Calculated properties

crystal, space group, functional, ratio of absorption cross-section to particle volume for a small sphere suspended in water at wavelengths of 400 to 700 nm [μm²/μm³], ratio of absorption cross-section to particle volume for a small sphere suspended in water at wavelengths of 700 to 1350 nm [μm²/μm³]
LaScGa4, P6/mmm, r2SCAN, 14, 4.4
MnCo2Ru, "P4/mmm, tetragonal", r2SCAN, 7.8, 2.6